DFT results

transition-state theory on rev-vdW-DF2//r2SCAN+rVV10 gives Mo(C6H6)2 adsorbed on a full inhibitor layer of acetic acid (bound by AcOH + OH* → C2H3O2* + H2O; 5.4 per nm²), less one molecule per cell, on a-Al2O3 (7.2 OH/nm²) (1.11 nm² slab cell, gas phase at 10 Pa) (remark: not checked against measurements; a structure isn't fully relaxed; one patch of a glass that a learned potential made; the reference layer relaxed to a lower form; the slab has a lower form; with estimated vibrations) a log10 of the fractional coverage of physisorbed or chemisorbed intact molecules in equilibrium with the gas at 250 °C, not counting reactions of -7.4.
transition-state theory on rev-vdW-DF2//r2SCAN+rVV10 predicts that isopropoxodimethylaluminium adsorbed on a full inhibitor layer of bis(dimethylamino)dimethylsilane (bound by SiMe2(NMe2)2 + H* → SiC4H12N* + C2H7N; 2.1 per nm²), less one molecule per cell, on a-SiO2 (4.1 OH/nm²) (1.45 nm² slab cell, gas phase at 10 Pa) (remark: not checked against measurements; one patch of a glass that a learned potential made; the reference layer relaxed to a lower form; the slab has a lower form; with estimated vibrations) has a log10 of the fractional coverage of physisorbed or chemisorbed intact molecules in equilibrium with the gas at 250 °C, not counting reactions of -1.9.
transition-state theory on optB88-vdW//r2SCAN+rVV10 gives (diisopropylamino)silane adsorbed on a full inhibitor layer of butanethiol (bound by BuSH → C4H9S* + ½ H2; 5.9 per nm²), less one molecule per cell, on bare Mo(110) (1.54 nm² cell, gas at 10 Pa) (remark: not checked against measurements; with estimated vibrations) a log10 of the fractional coverage of physisorbed or chemisorbed intact molecules in equilibrium with the gas at 250 °C, not counting reactions of -8.1.
transition-state theory on optB88-vdW//r2SCAN+rVV10 gives methoxo(methyl)bis(methylcyclopentadienyl)hafnium adsorbed on a full inhibitor layer of acetylacetone (enol) (bound by Hacac → C5H7O2* + ½ H2; 2.7 per nm²) on bare Cu(111) surface (1.48 nm² slab cell, gas phase at 10 Pa) (remark: not checked against measurements; the inhibitors move aside, over an unknown barrier; with estimated vibrations) a log10 of the fractional coverage of physisorbed or chemisorbed intact molecules in equilibrium with the gas at 250 °C, not counting reactions of -7.8.
transition-state theory on rev-vdW-DF2//r2SCAN+rVV10 gives MoCl5 adsorbed on a full inhibitor layer of 3-hexyne (bound by hexyne + H* → C6H11*; 2.7 per nm²), less one molecule per cell, on amorphous MoO3, OH coverage 4.1 nm⁻² (native MoOx model) (1.46 nm² slab cell, gas phase at 10 Pa) (remark: not checked against measurements; one patch of a glass that a learned potential made; with estimated vibrations) a log10 of the fractional coverage of physisorbed or chemisorbed intact molecules in equilibrium with the gas at 400 °C, not counting reactions of -9.8.
transition-state theory on r2SCAN+rVV10 predicts that MoCl5 adsorbed on a full inhibitor layer of butanethiol (bound by BuSH + OH* → C4H9S* + H2O; 5.6 per nm²) on Cu2O(100) with 5.6×10¹⁴ cm⁻² bridging OH (copper native oxide model) (1.43 nm² slab cell, gas phase at 10 Pa) (remark: not checked against measurements; the adsorbed precursor is ionized, so this holds only at about one per cell; with estimated vibrations) has a log10 of the fractional coverage of physisorbed or chemisorbed intact molecules in equilibrium with the gas at 400 °C, not counting reactions of -6.3.
transition-state theory on r2SCAN+rVV10 gives tetrakis(dimethylamido)hafnium adsorbed on a full inhibitor layer of (dimethylamino)trimethylsilane (bound by SiMe3(NMe2) → SiC5H14N* + ½ H2; 1.9 per nm²) on bare Ru(0001) surface (1.57 nm² slab cell, gas phase at 10 Pa) (remark: not checked against measurements; with estimated vibrations) a log10 of the fractional coverage of physisorbed or chemisorbed intact molecules in equilibrium with the gas at 250 °C, not counting reactions of -9.3.
transition-state theory on optB88-vdW//r2SCAN+rVV10 predicts that Mo(CO)6 adsorbed on a full inhibitor layer of benzotriazole (bound by benzotriazole + NH2* → C6H4N3* + NH3; 3.4 per nm²) on a-Si3N4 with 4.3 NH2/nm² and 4.3 NH/nm² (1.16 nm² slab cell, gas phase at 10 Pa) (remark: not checked against measurements; one patch of a glass that a learned potential made; the slab has a lower form; with estimated vibrations) has a log10 of the fractional coverage of physisorbed or chemisorbed intact molecules in equilibrium with the gas at 250 °C, not counting reactions of -5.6.
transition-state theory on rev-vdW-DF2//r2SCAN+rVV10 predicts that (cyclopentadienyl)tris(dimethylamido)hafnium adsorbed on a full inhibitor layer of acetylacetone (enol) (bound by Hacac → C5H7O2* + ½ H2; 2.7 per nm²), less one molecule per cell, on bare W(110) surface (1.48 nm² slab cell, gas phase at 10 Pa) (remark: not checked against measurements; with estimated vibrations) has a log10 of the fractional coverage of physisorbed or chemisorbed intact molecules in equilibrium with the gas at 250 °C, not counting reactions of -1.4.
transition-state theory on rev-vdW-DF2//r2SCAN+rVV10 predicts that MoO2Cl2 adsorbed on a full inhibitor layer of (dimethylamino)trimethylsilane (bound by SiMe3(NMe2) + H* → SiC3H9* + C2H7N; 3.9 per nm²) on a-Ta2O5 (4.7 OH/nm²) (1.27 nm² slab cell, gas phase at 10 Pa) (remark: not checked against measurements; one patch of a glass that a learned potential made; the slab has a lower form; with estimated vibrations) has a log10 of the fractional coverage of physisorbed or chemisorbed intact molecules in equilibrium with the gas at 400 °C, not counting reactions of -10.7.
transition-state theory on ωB97M-V//r2SCAN+rVV10 predicts that bis(cyclopentadienyl)dimethylhafnium adsorbed on a-HfO2 (6.7 OH/nm²) (1.19 nm² slab cell, gas phase at 10 Pa) (remark: not checked against measurements; one patch of a glass that a learned potential made) has a log10 of the fractional coverage of physisorbed or chemisorbed intact molecules in equilibrium with the gas at 250 °C, not counting reactions of -2.1.
transition-state theory on HSE06-D3(BJ)//r2SCAN+rVV10 predicts that MoO2Cl2 adsorbed on a full inhibitor layer of butanal (bound by butanal + H* → C4H9O*; 3.0 per nm²) on hydroxylated ZrO2(-111) in the monoclinic phase, with 4.5 bridging OH/nm² (1.33 nm² slab cell, gas phase at 10 Pa) (remark: not checked against measurements; it binds more strongly between the inhibitors; rates may be too high at low temperature; with estimated vibrations) has a log10 of the fractional coverage of physisorbed or chemisorbed intact molecules in equilibrium with the gas at 400 °C, not counting reactions of -3.7.